Relaxed structures from a DFT study of Nb on Ta's site at the 1/2⟨111⟩ 71° mixed dislocation in Ta (Im-3m)

They can include metastable forms and reference structures, such as a clean host or a free molecule. Learned potentials proposed many of the starting structures, and made any amorphous part.

The defect in the dipole's cell (NbTa413), relaxed in PBEsol with the first 225 atoms held:
414
Lattice="30.8487 0 -0.4737 1.2608 27.9065 0.4453 0 0 8.5265" pbc="T T T"
Ta 30.353 10.195 -0.191
Ta 22.396 5.496 -0.124
Ta 30.56 5.538 -0.113
Ta 26.447 7.771 -0.126
Ta 18.468 7.927 -0.065
Ta 22.48 10.155 -0.084
Ta 14.782 10.532 0.032
Ta 14.874 15.332 0.028
Ta 7.152 10.682 0.148
Ta 10.999 13.112 0.087
Ta 7.092 15.407 0.147
Ta 3.541 8.005 0.234
Ta 10.897 8.396 0.165
Ta 3.28 12.8 0.208
Ta 4.018 3.467 0.433
Ta 8.194 5.916 0.442
Ta 8.321 1.388 0.553
Ta 12.544 3.618 0.685
Ta 25.112 5.465 0.83
Ta 16.938 5.655 0.817
Ta 29.119 7.811 0.797
Ta 25.105 10.104 0.831
Ta 21.11 7.844 0.857
Ta 17.312 10.373 0.935
Ta 13.34 8.198 1.018
Ta 13.573 13.009 0.996
Ta 13.613 17.757 0.997
Ta 9.647 20.142 1.04
Ta 5.534 22.376 1.026
Ta 9.606 24.735 1.019
Ta 5.402 26.893 0.951
Ta 6.077 8.172 1.098
Ta 9.707 10.812 1.052
Ta 5.829 12.969 1.112
Ta 9.69 15.467 1.05
Ta 5.74 17.719 1.105
Ta 13.751 26.983 1.077
Ta 2.086 10.318 1.183
Ta 2.459 5.63 1.303
Ta 2.677 1.157 1.415
Ta 6.875 3.611 1.431
Ta 11.108 1.388 1.567
Ta 15.388 3.482 1.689
Ta 11.217 5.923 1.664
Ta 27.736 10.117 1.745
Ta 27.831 5.48 1.782
Ta 19.676 5.563 1.765
Ta 23.771 7.785 1.788
Ta 19.88 10.25 1.843
Ta 15.867 8.04 1.885
Ta 8.526 8.387 1.937
Ta 16.119 12.861 1.906
Ta 8.203 26.988 1.936
Ta 12.26 10.707 1.957
Ta 8.401 13.1 2.016
Ta 12.291 15.434 1.957
Ta 8.356 17.796 2.011
Ta 12.322 20.127 1.968
Ta 8.263 22.433 1.974
Ta 12.353 24.729 1.994
Ta 4.626 10.489 2.079
Ta 0.728 12.636 2.148
Ta 4.515 15.278 2.082
Ta 0.925 7.888 2.187
Ta 1.184 3.33 2.306
Ta 5.258 5.752 2.266
Ta 5.515 1.293 2.397
Ta 9.711 3.66 2.478
Ta 13.907 1.295 2.568
Ta 22.396 5.496 2.718
Ta 30.56 5.538 2.73
Ta 14.147 5.773 2.69
Ta 26.447 7.771 2.716
Ta 30.353 10.195 2.651
Ta 18.468 7.927 2.778
Ta 22.48 10.155 2.758
Ta 14.782 10.532 2.874
Ta 10.998 13.112 2.929
Ta 14.874 15.332 2.871
Ta 10.988 17.809 2.925
Ta 10.982 22.448 2.926
Ta 6.848 24.683 2.892
Ta 10.978 27.022 2.926
Ta 10.897 8.396 3.007
Ta 7.152 10.682 2.99
Ta 7.092 15.407 2.989
Ta 6.974 20.103 2.959
Ta 3.541 8.005 3.076
Ta 3.28 12.8 3.051
Ta 4.018 3.467 3.275
Ta 8.194 5.916 3.284
Ta 8.321 1.388 3.396
Ta 12.544 3.618 3.527
Ta 29.119 7.81 3.639
Ta 25.112 5.465 3.672
Ta 16.938 5.655 3.659
Ta 21.11 7.844 3.699
Ta 25.105 10.104 3.673
Ta 17.312 10.373 3.777
Ta 13.573 13.009 3.838
Ta 13.613 17.757 3.839
Ta 5.402 26.893 3.793
Ta 6.078 8.172 3.94
Ta 13.341 8.199 3.86
Ta 9.707 10.812 3.894
Ta 9.69 15.466 3.893
Ta 5.74 17.719 3.947
Ta 9.647 20.142 3.882
Ta 5.534 22.376 3.869
Ta 9.606 24.735 3.861
Ta 13.751 26.983 3.919
Ta 2.086 10.318 4.026
Ta 5.829 12.969 3.954
Ta 2.459 5.63 4.145
Ta 2.677 1.157 4.257
Ta 6.875 3.611 4.273
Ta 11.108 1.388 4.409
Ta 15.388 3.482 4.531
Ta 11.216 5.923 4.506
Ta 27.831 5.48 4.624
Ta 19.676 5.563 4.607
Ta 23.771 7.785 4.63
Ta 27.736 10.117 4.587
Ta 15.867 8.04 4.727
Ta 19.88 10.25 4.685
Ta 16.119 12.861 4.748
Ta 8.527 8.387 4.779
Ta 12.26 10.707 4.799
Ta 12.291 15.434 4.799
Ta 12.322 20.127 4.81
Ta 8.263 22.433 4.816
Ta 12.353 24.729 4.836
Ta 8.203 26.988 4.778
Ta 4.626 10.489 4.921
Ta 8.401 13.1 4.858
Ta 4.515 15.278 4.924
Ta 8.356 17.796 4.853
Ta 0.925 7.888 5.029
Ta 0.728 12.636 4.99
Ta 1.184 3.33 5.148
Ta 5.258 5.752 5.108
Ta 5.515 1.293 5.239
Ta 9.711 3.66 5.32
Ta 13.907 1.295 5.41
Ta 14.147 5.773 5.532
Ta 30.353 10.195 5.493
Ta 22.396 5.496 5.561
Ta 30.56 5.538 5.572
Ta 26.447 7.771 5.558
Ta 18.468 7.927 5.62
Ta 22.48 10.155 5.601
Ta 14.782 10.532 5.716
Ta 14.874 15.332 5.713
Ta 6.848 24.683 5.734
Ta 10.897 8.396 5.849
Ta 7.152 10.682 5.833
Ta 10.999 13.113 5.771
Ta 7.092 15.407 5.831
Ta 10.988 17.809 5.767
Ta 6.974 20.103 5.801
Ta 10.982 22.448 5.768
Ta 10.978 27.022 5.768
Ta 3.541 8.005 5.918
Ta 3.28 12.8 5.893
Ta 4.018 3.467 6.117
Ta 8.194 5.916 6.127
Ta 8.321 1.388 6.238
Ta 12.544 3.618 6.369
Ta 25.112 5.465 6.514
Ta 16.938 5.655 6.501
Ta 21.11 7.843 6.541
Ta 29.119 7.811 6.482
Ta 25.105 10.104 6.515
Ta 17.312 10.373 6.619
Ta 5.402 26.893 6.635
Ta 13.341 8.198 6.702
Ta 9.707 10.812 6.736
Ta 13.573 13.009 6.68
Ta 9.69 15.467 6.735
Ta 13.613 17.757 6.681
Ta 9.647 20.142 6.724
Ta 5.534 22.376 6.711
Ta 9.606 24.735 6.703
Ta 6.077 8.172 6.782
Ta 5.829 12.969 6.796
Ta 5.74 17.719 6.789
Ta 13.751 26.983 6.761
Ta 2.086 10.318 6.868
Ta 2.459 5.63 6.987
Ta 2.677 1.157 7.099
Ta 6.875 3.611 7.115
Ta 11.108 1.388 7.251
Ta 11.217 5.923 7.347
Ta 15.388 3.482 7.373
Ta 19.676 5.563 7.45
Ta 27.736 10.117 7.43
Ta 27.831 5.48 7.467
Ta 23.771 7.785 7.473
Ta 19.88 10.25 7.527
Ta 15.867 8.04 7.57
Ta 8.527 8.387 7.621
Ta 12.26 10.707 7.641
Ta 16.119 12.861 7.591
Ta 12.291 15.434 7.642
Ta 8.203 26.988 7.62
Ta 8.401 13.1 7.7
Ta 8.356 17.796 7.695
Ta 12.322 20.127 7.653
Ta 8.263 22.433 7.659
Ta 12.353 24.729 7.678
Ta 4.626 10.49 7.763
Ta 0.728 12.636 7.832
Ta 4.515 15.278 7.767
Ta 0.925 7.888 7.871
Ta 1.184 3.33 7.99
Ta 5.258 5.752 7.95
Ta 5.515 1.293 8.081
Ta 9.712 3.66 8.162
Ta 13.907 1.295 8.252
Ta 14.147 5.772 8.374
Ta 10.988 17.809 8.61
Ta 6.974 20.103 8.643
Ta 10.982 22.448 8.611
Ta 6.848 24.683 8.577
Ta 10.978 27.022 8.611
Ta 22.343 0.927 -0.163
Ta 18.21 3.347 -0.18
Ta 30.263 14.945 -0.198
Ta 26.487 3.178 -0.104
Ta 26.402 12.447 -0.136
Ta 22.519 14.903 -0.082
Ta 30.691 1.021 -0.036
Ta 18.66 12.713 -0.026
Ta 19.152 22.257 0.097
Ta 23.552 24.285 0.224
Ta 19.363 26.751 0.203
Ta 27.774 26.526 0.361
Ta 27.915 22.001 0.472
Ta 16.732 1.161 0.71
Ta 25.115 0.89 0.831
Ta 20.988 3.244 0.791
Ta 29 12.507 0.767
Ta 25.093 14.801 0.828
Ta 28.94 17.232 0.766
Ta 25.189 19.507 0.756
Ta 29.245 3.231 0.864
Ta 21.219 12.58 0.885
Ta 17.432 15.199 0.94
Ta 21.309 17.379 0.883
Ta 17.623 19.985 0.979
Ta 13.697 22.416 1.038
Ta 1.229 24.447 0.956
Ta 21.936 22.139 1.071
Ta 17.883 24.565 1.094
Ta 1.963 15.114 1.179
Ta 1.705 19.908 1.153
Ta 22.19 26.613 1.187
Ta 26.391 24.257 1.287
Ta 30.579 26.621 1.361
Ta 30.838 22.161 1.491
Ta 19.552 1.026 1.691
Ta 27.69 14.815 1.741
Ta 31.465 17.425 1.676
Ta 27.89 0.926 1.822
Ta 23.74 3.183 1.763
Ta 23.802 12.479 1.799
Ta 19.973 15.05 1.849
Ta 23.831 17.205 1.8
Ta 27.562 19.529 1.816
Ta 16.213 17.661 1.913
Ta 20.224 19.871 1.873
Ta 4.061 24.584 1.925
Ta 4.319 20.025 2.043
Ta 16.416 22.349 1.992
Ta 24.88 21.991 2.088
Ta 20.703 24.431 2.068
Ta 16.543 26.885 2.065
Ta 24.985 26.524 2.19
Ta 29.222 24.302 2.327
Ta 30.262 14.945 2.644
Ta 22.343 0.93 2.679
Ta 26.487 3.179 2.738
Ta 18.21 3.347 2.662
Ta 26.402 12.447 2.706
Ta 26.385 17.104 2.705
Ta 22.753 19.716 2.738
Ta 30.013 19.743 2.657
Ta 30.691 1.021 2.806
Ta 18.66 12.713 2.816
Ta 22.519 14.904 2.76
Ta 18.78 17.538 2.821
Ta 2.568 26.757 2.815
Ta 14.983 20.068 2.899
Ta 2.786 22.283 2.927
Ta 19.154 22.257 2.94
Ta 3.157 17.595 3.046
Ta 15.105 24.668 2.965
Ta 19.363 26.751 3.046
Ta 23.551 24.291 3.067
Ta 27.772 26.525 3.205
Ta 27.899 21.998 3.312
Ta 16.731 1.162 3.552
Ta 20.988 3.245 3.633
Ta 29 12.507 3.61
Ta 28.94 17.232 3.608
Ta 25.196 19.523 3.596
Ta 25.115 0.891 3.673
Ta 29.245 3.23 3.707
Ta 21.219 12.58 3.727
Ta 25.094 14.801 3.67
Ta 21.31 17.381 3.725
Ta 17.432 15.199 3.782
Ta 17.624 19.985 3.821
Ta 1.228 24.447 3.798
Ta 21.944 22.141 3.912
Ta 13.697 22.416 3.88
Ta 17.882 24.565 3.936
Ta 1.962 15.114 4.022
Ta 1.703 19.908 3.995
Ta 22.188 26.617 4.03
Ta 26.382 24.25 4.127
Ta 30.578 26.621 4.203
Ta 30.837 22.162 4.333
Ta 19.551 1.028 4.532
Ta 31.465 17.424 4.519
Ta 23.74 3.183 4.605
Ta 23.802 12.479 4.641
Ta 27.69 14.815 4.583
Ta 23.832 17.206 4.641
Ta 27.889 0.924 4.664
Ta 19.974 15.05 4.692
Ta 27.567 19.527 4.662
Ta 20.224 19.872 4.715
Ta 16.213 17.661 4.755
Ta 16.417 22.349 4.833
Ta 4.061 24.584 4.767
Ta 4.319 20.025 4.885
Ta 24.869 21.995 4.938
Ta 20.701 24.432 4.909
Ta 16.543 26.885 4.908
Ta 24.987 26.524 5.032
Ta 29.221 24.303 5.169
Ta 22.343 0.928 5.522
Ta 18.21 3.347 5.505
Ta 26.402 12.447 5.548
Ta 30.262 14.944 5.486
Ta 26.385 17.104 5.548
Ta 30.016 19.742 5.5
Ta 30.691 1.021 5.648
Ta 26.487 3.178 5.58
Ta 22.519 14.904 5.602
Ta 22.752 19.716 5.582
Ta 18.66 12.713 5.658
Ta 18.78 17.539 5.663
Ta 14.983 20.068 5.741
Ta 2.568 26.757 5.658
Ta 2.787 22.284 5.769
Ta 19.153 22.257 5.782
Ta 15.105 24.668 5.807
Ta 3.157 17.595 5.888
Ta 23.541 24.302 5.905
Ta 19.362 26.752 5.888
Ta 27.77 26.523 6.048
Ta 27.917 21.997 6.152
Ta 16.731 1.161 6.395
Ta 28.94 17.232 6.45
Ta 25.193 19.513 6.438
Ta 25.115 0.89 6.515
Ta 20.988 3.244 6.476
Ta 29.245 3.231 6.549
Ta 29 12.507 6.452
Ta 25.093 14.801 6.512
Ta 21.219 12.58 6.57
Ta 17.432 15.199 6.624
Ta 21.31 17.38 6.567
Ta 1.228 24.447 6.64
Ta 17.623 19.985 6.663
Ta 13.697 22.416 6.722
Ta 1.705 19.908 6.838
Ta 21.94 22.142 6.751
Ta 17.882 24.565 6.778
Ta 1.963 15.114 6.864
Ta 22.186 26.617 6.873
Ta 26.38 24.244 6.968
Ta 30.578 26.621 7.045
Ta 30.841 22.162 7.175
Ta 19.551 1.027 7.376
Ta 23.74 3.183 7.447
Ta 27.691 14.814 7.425
Ta 31.465 17.425 7.361
Ta 27.89 0.925 7.506
Ta 23.802 12.478 7.484
Ta 19.973 15.05 7.534
Ta 23.831 17.204 7.484
Ta 27.565 19.528 7.502
Ta 16.212 17.661 7.598
Ta 20.224 19.872 7.556
Ta 4.061 24.584 7.609
Ta 4.319 20.025 7.727
Ta 16.416 22.349 7.676
Ta 16.542 26.885 7.75
Nb 24.877 21.985 7.772
Ta 20.702 24.431 7.752
Ta 24.985 26.518 7.875
Ta 29.222 24.302 8.011
Ta 30.015 19.743 8.342
Ta 26.385 17.101 8.389
Ta 22.748 19.712 8.425
Ta 18.78 17.538 8.505
Ta 2.569 26.758 8.5
Ta 14.983 20.068 8.583
Ta 2.787 22.284 8.611
Ta 15.105 24.668 8.649
Ta 3.157 17.595 8.731

The defect in the dipole's cell (NbTa413), relaxed in PBEsol with the first 225 atoms held:
414
Lattice="30.8487 0 -0.4737 1.2608 27.9065 0.4453 0 0 8.5265" pbc="T T T"
Ta 18.21 3.347 -0.18
Ta 26.488 3.178 -0.105
Ta 22.396 5.496 -0.124
Ta 30.56 5.538 -0.113
Ta 26.447 7.771 -0.126
Ta 18.468 7.927 -0.065
Ta 14.782 10.532 0.032
Ta 14.874 15.332 0.028
Ta 7.152 10.682 0.148
Ta 10.999 13.112 0.087
Ta 3.541 8.005 0.234
Ta 10.897 8.396 0.165
Ta 4.018 3.467 0.433
Ta 8.194 5.916 0.442
Ta 8.321 1.388 0.553
Ta 16.731 1.161 0.71
Ta 12.544 3.618 0.685
Ta 20.988 3.244 0.791
Ta 25.112 5.465 0.83
Ta 16.938 5.655 0.817
Ta 29.119 7.811 0.797
Ta 29.246 3.231 0.864
Ta 21.11 7.844 0.857
Ta 17.312 10.373 0.935
Ta 13.34 8.198 1.018
Ta 13.573 13.009 0.996
Ta 13.613 17.757 0.997
Ta 9.647 20.142 1.04
Ta 13.698 22.417 1.038
Ta 9.606 24.735 1.019
Ta 5.402 26.893 0.951
Ta 6.077 8.172 1.098
Ta 9.707 10.812 1.052
Ta 9.69 15.467 1.05
Ta 13.751 26.983 1.077
Ta 2.459 5.63 1.303
Ta 2.677 1.157 1.415
Ta 6.875 3.611 1.431
Ta 11.108 1.388 1.567
Ta 19.551 1.027 1.691
Ta 15.388 3.482 1.689
Ta 11.217 5.923 1.664
Ta 23.741 3.183 1.763
Ta 27.831 5.48 1.782
Ta 19.676 5.563 1.765
Ta 23.771 7.785 1.788
Ta 19.88 10.25 1.843
Ta 15.867 8.04 1.885
Ta 8.526 8.387 1.937
Ta 16.119 12.861 1.906
Ta 16.213 17.662 1.913
Ta 8.203 26.988 1.936
Ta 12.26 10.707 1.957
Ta 8.401 13.1 2.016
Ta 12.291 15.434 1.957
Ta 8.356 17.796 2.011
Ta 12.322 20.127 1.968
Ta 16.417 22.349 1.992
Ta 8.263 22.433 1.974
Ta 12.353 24.729 1.994
Ta 4.626 10.489 2.079
Ta 16.543 26.885 2.065
Ta 0.925 7.888 2.187
Ta 1.184 3.33 2.306
Ta 5.258 5.752 2.266
Ta 5.515 1.293 2.397
Ta 9.711 3.66 2.478
Ta 13.907 1.295 2.568
Ta 26.488 3.178 2.737
Ta 18.21 3.347 2.662
Ta 22.396 5.496 2.718
Ta 30.56 5.538 2.73
Ta 14.147 5.773 2.69
Ta 26.447 7.771 2.716
Ta 18.468 7.927 2.778
Ta 14.782 10.532 2.874
Ta 10.998 13.112 2.929
Ta 14.874 15.332 2.871
Ta 10.988 17.809 2.925
Ta 14.983 20.069 2.899
Ta 10.982 22.448 2.926
Ta 6.848 24.683 2.892
Ta 10.978 27.022 2.926
Ta 10.897 8.396 3.007
Ta 7.152 10.682 2.99
Ta 15.106 24.668 2.965
Ta 3.541 8.005 3.076
Ta 4.018 3.467 3.275
Ta 8.194 5.916 3.284
Ta 8.321 1.388 3.396
Ta 12.544 3.618 3.527
Ta 16.731 1.161 3.552
Ta 20.988 3.244 3.633
Ta 29.119 7.81 3.639
Ta 29.246 3.231 3.706
Ta 25.112 5.465 3.672
Ta 16.938 5.655 3.659
Ta 21.11 7.844 3.699
Ta 17.312 10.373 3.777
Ta 13.573 13.009 3.838
Ta 13.613 17.757 3.839
Ta 5.402 26.893 3.793
Ta 6.078 8.172 3.94
Ta 13.341 8.199 3.86
Ta 9.707 10.812 3.894
Ta 9.69 15.466 3.893
Ta 9.647 20.142 3.882
Ta 13.698 22.417 3.88
Ta 9.606 24.735 3.861
Ta 13.751 26.983 3.919
Ta 2.459 5.63 4.145
Ta 2.677 1.157 4.257
Ta 6.875 3.611 4.273
Ta 11.108 1.388 4.409
Ta 19.551 1.027 4.533
Ta 15.388 3.482 4.531
Ta 11.216 5.923 4.506
Ta 23.74 3.183 4.605
Ta 27.831 5.48 4.624
Ta 19.676 5.563 4.607
Ta 23.771 7.785 4.63
Ta 15.867 8.04 4.727
Ta 19.88 10.25 4.685
Ta 16.119 12.861 4.748
Ta 8.527 8.387 4.779
Ta 12.26 10.707 4.799
Ta 12.291 15.434 4.799
Ta 16.213 17.662 4.755
Ta 12.322 20.127 4.81
Ta 16.417 22.349 4.834
Ta 8.263 22.433 4.816
Ta 12.353 24.729 4.836
Ta 8.203 26.988 4.778
Ta 4.626 10.489 4.921
Ta 8.401 13.1 4.858
Ta 8.356 17.796 4.853
Ta 16.543 26.885 4.907
Ta 0.925 7.888 5.029
Ta 1.184 3.33 5.148
Ta 5.258 5.752 5.108
Ta 5.515 1.293 5.239
Ta 9.711 3.66 5.32
Ta 13.907 1.295 5.41
Ta 18.21 3.347 5.504
Ta 14.147 5.773 5.532
Ta 26.488 3.178 5.58
Ta 22.396 5.496 5.561
Ta 30.56 5.538 5.572
Ta 26.447 7.771 5.558
Ta 18.468 7.927 5.62
Ta 14.782 10.532 5.716
Ta 14.874 15.332 5.713
Ta 14.984 20.069 5.741
Ta 6.848 24.683 5.734
Ta 10.897 8.396 5.849
Ta 7.152 10.682 5.833
Ta 10.999 13.113 5.771
Ta 10.988 17.809 5.767
Ta 10.982 22.448 5.768
Ta 15.106 24.668 5.807
Ta 10.978 27.022 5.768
Ta 3.541 8.005 5.918
Ta 4.018 3.467 6.117
Ta 8.194 5.916 6.127
Ta 8.321 1.388 6.238
Ta 16.731 1.161 6.394
Ta 12.544 3.618 6.369
Ta 20.988 3.244 6.476
Ta 29.246 3.231 6.548
Ta 25.112 5.465 6.514
Ta 16.938 5.655 6.501
Ta 21.11 7.843 6.541
Ta 29.119 7.811 6.482
Ta 17.312 10.373 6.619
Ta 5.402 26.893 6.635
Ta 13.341 8.198 6.702
Ta 9.707 10.812 6.736
Ta 13.573 13.009 6.68
Ta 9.69 15.467 6.735
Ta 13.613 17.757 6.681
Ta 9.647 20.142 6.724
Ta 13.698 22.417 6.722
Ta 9.606 24.735 6.703
Ta 6.077 8.172 6.782
Ta 13.751 26.983 6.761
Ta 2.459 5.63 6.987
Ta 2.677 1.157 7.099
Ta 6.875 3.611 7.115
Ta 11.108 1.388 7.251
Ta 11.217 5.923 7.347
Ta 19.551 1.027 7.376
Ta 23.741 3.183 7.447
Ta 15.388 3.482 7.373
Ta 19.676 5.563 7.45
Ta 27.831 5.48 7.467
Ta 23.771 7.785 7.473
Ta 19.88 10.25 7.527
Ta 15.867 8.04 7.57
Ta 8.527 8.387 7.621
Ta 12.26 10.707 7.641
Ta 16.119 12.861 7.591
Ta 12.291 15.434 7.642
Ta 16.213 17.662 7.598
Ta 8.203 26.988 7.62
Ta 8.401 13.1 7.7
Ta 8.356 17.796 7.695
Ta 12.322 20.127 7.653
Ta 16.417 22.349 7.676
Ta 8.263 22.433 7.659
Ta 12.353 24.729 7.678
Ta 16.543 26.885 7.75
Ta 4.626 10.49 7.763
Ta 0.925 7.888 7.871
Ta 1.184 3.33 7.99
Ta 5.258 5.752 7.95
Ta 5.515 1.293 8.081
Ta 9.712 3.66 8.162
Ta 13.907 1.295 8.252
Ta 14.147 5.772 8.374
Ta 10.988 17.809 8.61
Ta 14.983 20.069 8.584
Ta 10.982 22.448 8.611
Ta 6.848 24.683 8.577
Ta 15.106 24.668 8.65
Ta 10.978 27.022 8.611
Ta 22.343 0.929 -0.162
Ta 30.353 10.195 -0.192
Ta 30.263 14.944 -0.201
Ta 22.48 10.155 -0.083
Ta 26.402 12.447 -0.137
Ta 22.519 14.903 -0.081
Ta 30.692 1.021 -0.037
Ta 18.66 12.713 -0.026
Ta 19.156 22.256 0.099
Ta 3.28 12.801 0.208
Ta 23.552 24.293 0.233
Ta 19.363 26.75 0.205
Ta 27.772 26.526 0.362
Ta 27.908 22.009 0.48
Ta 25.116 0.891 0.83
Ta 25.105 10.103 0.831
Ta 29 12.507 0.766
Ta 25.094 14.801 0.827
Ta 28.94 17.226 0.767
Ta 25.18 19.512 0.767
Ta 21.218 12.579 0.886
Ta 17.432 15.199 0.941
Ta 21.309 17.379 0.884
Ta 17.625 19.985 0.979
Ta 5.534 22.374 1.026
Ta 1.228 24.447 0.954
Ta 5.829 12.969 1.111
Ta 5.738 17.719 1.104
Ta 1.692 19.91 1.148
Ta 21.949 22.138 1.07
Ta 17.884 24.564 1.095
Ta 2.086 10.319 1.183
Ta 1.962 15.116 1.177
Ta 22.187 26.617 1.19
Ta 26.384 24.252 1.282
Ta 30.579 26.621 1.36
Ta 30.838 22.162 1.488
Ta 27.736 10.117 1.745
Ta 27.689 14.811 1.74
Ta 31.464 17.428 1.673
Ta 27.891 0.925 1.821
Ta 23.801 12.479 1.799
Ta 23.83 17.202 1.803
Ta 27.557 19.525 1.813
Ta 19.973 15.05 1.85
Ta 20.225 19.872 1.874
Ta 4.061 24.583 1.924
Ta 4.315 20.025 2.04
Ta 0.728 12.637 2.147
Ta 4.514 15.278 2.081
Ta 24.883 21.99 2.101
Ta 20.707 24.429 2.07
Ta 24.986 26.524 2.191
Ta 29.22 24.302 2.326
Ta 30.263 14.945 2.642
Ta 30.007 19.745 2.647
Ta 22.343 0.929 2.68
Ta 30.353 10.194 2.651
Ta 26.402 12.446 2.705
Ta 26.385 17.101 2.703
Ta 22.751 19.712 2.742
Ta 30.691 1.021 2.806
Ta 22.48 10.155 2.759
Ta 18.66 12.713 2.816
Ta 22.518 14.903 2.761
Ta 18.779 17.539 2.822
Ta 2.569 26.757 2.815
Ta 2.786 22.283 2.925
Ta 19.156 22.256 2.941
Ta 3.28 12.8 3.05
Ta 7.091 15.407 2.989
Ta 3.155 17.596 3.044
Ta 6.973 20.102 2.958
Ta 19.363 26.75 3.047
Ta 23.552 24.293 3.076
Ta 27.772 26.525 3.204
Ta 27.904 21.995 3.318
Ta 29.001 12.506 3.608
Ta 28.941 17.23 3.605
Ta 25.194 19.516 3.605
Ta 25.115 0.891 3.673
Ta 25.105 10.103 3.674
Ta 21.218 12.58 3.728
Ta 25.093 14.8 3.669
Ta 21.31 17.379 3.727
Ta 17.432 15.199 3.783
Ta 17.626 19.985 3.822
Ta 1.229 24.448 3.797
Ta 5.739 17.719 3.946
Ta 21.948 22.138 3.912
Ta 5.534 22.375 3.868
Ta 17.884 24.564 3.937
Ta 2.086 10.319 4.025
Ta 5.829 12.969 3.954
Ta 1.963 15.115 4.02
Ta 1.7 19.91 3.991
Ta 22.188 26.616 4.032
Ta 26.383 24.251 4.124
Ta 30.578 26.62 4.202
Ta 30.838 22.165 4.329
Ta 31.466 17.425 4.515
Ta 27.736 10.117 4.587
Ta 23.801 12.478 4.642
Ta 27.691 14.81 4.58
Ta 23.831 17.206 4.644
Ta 27.891 0.925 4.663
Ta 19.973 15.05 4.693
Ta 27.572 19.517 4.654
Ta 20.229 19.872 4.717
Ta 4.061 24.583 4.766
Ta 4.514 15.278 4.923
Ta 4.317 20.025 4.882
Ta 24.88 21.989 4.945
Ta 20.707 24.429 4.912
Ta 0.728 12.637 4.989
Ta 24.986 26.523 5.033
Ta 29.218 24.3 5.168
Ta 22.343 0.929 5.522
Ta 30.353 10.195 5.493
Ta 26.402 12.446 5.547
Ta 30.263 14.946 5.485
Ta 26.386 17.094 5.543
Ta 30.018 19.745 5.488
Ta 30.692 1.021 5.648
Ta 22.48 10.155 5.601
Ta 22.519 14.903 5.603
Ta 22.761 19.714 5.586
Ta 18.66 12.713 5.658
Ta 18.78 17.539 5.664
Ta 2.569 26.757 5.657
Ta 7.091 15.407 5.831
Ta 6.973 20.102 5.8
Ta 2.786 22.283 5.768
Ta 19.156 22.256 5.783
Ta 3.28 12.8 5.892
Ta 3.156 17.596 5.886
Ta 23.551 24.294 5.917
Ta 19.363 26.75 5.889
Ta 27.772 26.525 6.046
Ta 27.908 21.999 6.16
Ta 28.94 17.23 6.446
Ta 25.211 19.512 6.449
Ta 25.115 0.891 6.515
Ta 25.105 10.103 6.516
Ta 29 12.507 6.45
Ta 25.093 14.798 6.513
Ta 21.218 12.58 6.57
Ta 17.432 15.199 6.625
Ta 21.311 17.381 6.568
Ta 1.227 24.447 6.639
Ta 17.624 19.985 6.663
Ta 5.534 22.375 6.71
Ta 5.829 12.969 6.796
Ta 5.738 17.719 6.788
Ta 1.7 19.91 6.836
Ta 21.948 22.138 6.754
Ta 17.884 24.564 6.779
Ta 2.086 10.318 6.867
Ta 1.963 15.115 6.862
Ta 22.187 26.616 6.874
Ta 26.384 24.251 6.966
Ta 30.579 26.622 7.044
Ta 30.833 22.162 7.173
Ta 27.736 10.117 7.429
Ta 27.691 14.813 7.424
Ta 31.461 17.428 7.358
Ta 27.891 0.925 7.505
Ta 23.801 12.478 7.484
Ta 19.973 15.05 7.535
Ta 23.833 17.204 7.486
Nb 27.562 19.525 7.497
Ta 20.225 19.872 7.557
Ta 4.061 24.583 7.608
Ta 4.316 20.025 7.726
Ta 0.729 12.636 7.831
Ta 4.514 15.278 7.765
Ta 24.881 21.989 7.786
Ta 20.707 24.429 7.754
Ta 24.986 26.524 7.875
Ta 29.22 24.304 8.01
Ta 29.987 19.747 8.328
Ta 26.386 17.102 8.388
Ta 22.75 19.712 8.422
Ta 18.78 17.538 8.506
Ta 2.569 26.757 8.499
Ta 6.973 20.102 8.642
Ta 2.784 22.282 8.61
Ta 7.091 15.407 8.673
Ta 3.153 17.598 8.728
